Computed values

MnSr2O4 (I4/mmm, No. 139) by r2SCAN+U fit to orders, Monte Carlo -> Néel point from a spin-model fit to magnetic orders 69 K [measured: Néel temperature 170 K (β, K2NiF4 type, approximate)]